GeBi2Te4 [R3m], sheet, 2 layers
functional: rev-vdW-DF2
mean distance to the nearest neighbour: 3.035 Å
height between the outermost atoms: 25.31 Å
mean spacing of the layers: 14.04 Å

PbSnSeTe [R3m]
functional: SCAN
theoretical band gap: 0.19 eV

Cr2SbTe [P-6m2], (11-20) surface, 4.0 Å film
functional: LDA
remark: doubtful: it includes the strain energy of another functional's geometry
surface energy: 0.76 J/m2

ferroelectric LiTaO3 [No. 161], neutral lithium self-interstitial (Li_i), relative to the pure elements, supercell of 40 atoms
functional: GGA-PBEsol
formation energy: -0.28 eV

HfSn3S8, atomically thin sheet
functional: HSE
ionization energy: 7.26 eV

pyrite-type AuSb2, phosphorus substitutional on antimony (P_Sb), sublattice concentration 1/16
functional: GGA-PBEsol
density of states within about 0.4 eV of the Fermi level: 0.403 states/eV per atom

rhombohedral La2ScAlO6 [No. 148], neutral scandium antisite on the lanthanum site (Sc_La), 30 atoms per supercell
functional: HSE
theoretical widest gap near the Fermi level: 5.846 eV
theoretical gap between filled and empty levels: 5.846 eV

orthorhombic Li3AgAuF5 [No. 44]
functional: GGA-PBE
remark: doubtful: it includes the strain energy of another functional's geometry
formation energy: -2.18 eV/atom

tetragonal Sr2CuWO6 [No. 87]
functional: vdW-DF-cx
net magnetic moment: 0.00 μB/atom

hexagonal Mg5In(10-10) [No. 189], 4.8-Å-thick slab
functional: GGA-PBEsol
work function: 3.66 eV

tetragonal SnSiO4 [No. 113]
functional: PBE+D3(BJ)
remark: doubtful: it includes the strain energy of another functional's geometry
formation energy: -2.10 eV/atom

orthorhombic LaThW2B8 [No. 38]
functional: r²SCAN
volume: 11.5 Å³/atom

rhombohedral In4NP2As(11-20) [No. 160], 10.2-Å-thick slab
functional: LDA
electron affinity: 4.68 eV

tetragonal BaO2 [I4/mmm], Y substituting for Ba, 1 in 8
functional: HSE06@PBE
theoretical widest gap near the Fermi level: 3.031 eV
theoretical gap between filled and empty levels: 3.031 eV
net spin moment of the cell: 1 μB
largest spin moment on one atom: 0.333 μB

orthorhombic RuNiSi2 [No. 31]
functional: MACE-MPA-0 (machine-learned potential)
volume: 13.1 Å³/atom

trigonal SnC [No. 156]
functional: LDA
density of states within about 0.4 eV of the Fermi level: 0.085 states/eV per atom